Simulation summary

Q: What does r2SCAN give for Ge2Te in Cmcm?
A: The volumetric mass density is 5.26 g/cm³, the decomposition energy (negative if stable) is 40 meV per atom, the E_coh is 3.35 eV/atom and the DOS at the Fermi level is 0.11 per eV per atom.

Q: What does r²SCAN+U give for B2FeO6Ti in P2/c?
A: The volumetric mass density is 3.94 g/cm³ and the decomposition energy (negative if stable) is 24 meV per atom.

Q: What does r2SCAN give for AcO4Ta in C2/c?
A: The volumetric mass density is 8.80 g/cm³, the decomposition energy (negative if stable) is 25 meV per atom and the E_coh is 7.31 eV/atom.

Q: What does r2SCAN give for Ge2VZr in Immm?
A: The volumetric mass density is 7.15 g/cm³, the decomposition energy (negative if stable) is 35 meV per atom, the E_coh is 5.16 eV/atom and the DOS at the Fermi level is 0.38 per eV per atom.

Q: What does r²SCAN+rVV10 give for Ag3As2 in P2/m (spin-restricted)?
A: The volumetric mass density is 8.25 g/cm³, the E_coh is 3.08 eV/atom and the DOS at the Fermi level is 0.194 per eV per atom.

Q: What does r²SCAN+U give for Ca4NiO5 in P-3m1?
A: The volumetric mass density is 3.91 g/cm³ and the decomposition energy (negative if stable) is 145 meV per atom.

Q: What does r2SCAN give for Ag2BGaO4 in P-1?
A: The volumetric mass density is 6.67 g/cm³, the decomposition energy (negative if stable) is 61 meV per atom and the E_coh is 4.76 eV/atom.

Q: What does r²SCAN+rVV10 give for Bi2O21S6 in P-1?
A: The volumetric mass density is 4.16 g/cm³, the decomposition energy (negative if stable) is -39 meV per atom and the E_coh is 4.29 eV/atom.

Task: estimate the r2SCAN result for Fe5Co3Ni2 in P4/mmm.
Answer: volumetric mass density 8.32 g/cm³, decomposition energy (negative if stable) 63 meV per atom, E_coh 4.80 eV/atom and DOS at the Fermi level 0.86 per eV per atom

Task: estimate the r2SCAN result for MnCo3Ga4 in Im-3m (no spin).
Answer: volumetric mass density 9.10 g/cm³, E_coh 3.65 eV/atom and DOS at the Fermi level 0.576 per eV per atom

Task: estimate the r²SCAN+rVV10 result for Cu2FPS4Sn in P21/c.
Answer: volumetric mass density 4.15 g/cm³, decomposition energy (negative if stable) 52 meV per atom and E_coh 3.86 eV/atom

Q: What does r2SCAN give for Ti2TaC3 in Pnma?
A: The volumetric mass density is 8.25 g/cm³, the decomposition energy (negative if stable) is -2 meV per atom, the E_coh is 7.64 eV/atom and the DOS at the Fermi level is 0.25 per eV per atom.

Task: estimate the r2SCAN result for Cu4GeO4 in C2/m.
Answer: volumetric mass density 6.46 g/cm³, decomposition energy (negative if stable) 33 meV per atom, E_coh 4.34 eV/atom and DOS at the Fermi level 0.04 per eV per atom

Task: estimate the r2SCAN result for O5Si2Ti in P-1.
Answer: volumetric mass density 3.06 g/cm³, decomposition energy (negative if stable) 69 meV per atom and E_coh 6.44 eV/atom

Task: estimate the r2SCAN result for LaCo2Ir2B4 in P-4.
Answer: volumetric mass density 10.60 g/cm³, decomposition energy (negative if stable) 90 meV per atom, E_coh 6.33 eV/atom and DOS at the Fermi level 0.26 per eV per atom

Q: What does r²SCAN+rVV10 give for Cr2SnTe5 in P21/m?
A: The volumetric mass density is 6.59 g/cm³, the decomposition energy (negative if stable) is 70 meV per atom, the E_coh is 3.23 eV/atom and the DOS at the Fermi level is 0.16 per eV per atom.

Task: estimate the r2SCAN result for GeN2Zn2 in P21.
Answer: volumetric mass density 6.30 g/cm³, decomposition energy (negative if stable) 57 meV per atom, E_coh 3.49 eV/atom and DOS at the Fermi level 0.05 per eV per atom

Q: What does r2SCAN give for In in R-3m (no spin)?
A: The volumetric mass density is 7.16 g/cm³, the E_coh is 2.41 eV/atom and the DOS at the Fermi level is 0.444 per eV per atom.
When In (distorted ccp, I4/mmm) is measured, the density is 7.31 g/cm³. When In (tetragonal, I4/mmm) is measured, the cohesive energy is 2.52 eV per atom.

Task: estimate the r²SCAN+rVV10 result for S3Zn2 in Pmn21.
Answer: volumetric mass density 3.75 g/cm³, decomposition energy (negative if stable) 36 meV per atom and E_coh 3.26 eV/atom

Q: What does r2SCAN give for Mn2Sc3Si3 in Cmcm?
A: The volumetric mass density is 4.04 g/cm³, the E_coh is 4.79 eV/atom and the DOS at the Fermi level is 0.605 per eV per atom.

Task: estimate the r²SCAN+rVV10 result for O5Ru2Y in Pnma (spin-restricted).
Answer: volumetric mass density 7.12 g/cm³, E_coh 6.02 eV/atom and DOS at the Fermi level 0.304 per eV per atom

Q: What does LAK give for P4SiSr4 in P-43n?
A: The volumetric mass density is 3.41 g/cm³ and the decomposition energy (negative if stable) is -63 meV per atom.

Q: What does r2SCAN give for NZr2 in I41/amd (spin-restricted)?
A: The volumetric mass density is 6.62 g/cm³, the E_coh is 6.76 eV/atom and the DOS at the Fermi level is 0.412 per eV per atom.

Q: What does r2SCAN give for N5Sc4Y in P-3m1?
A: The volumetric mass density is 4.68 g/cm³, the decomposition energy (negative if stable) is 42 meV per atom and the E_coh is 6.51 eV/atom.